Computed values

| Formula | Space group | Method | Remark | Excess enthalpy over a mechanical mixture of Cm Sb3GaSe4Te2 and Cm Sb3GaS4Te2 [meV per atom] |
|---|---|---|---|---|
| Sb3GaSe2S2Te2 | Cm, No. 8 | HSE06+D3(BJ) | doubtful: it includes the strain energy of another functional's geometry | -4.358 |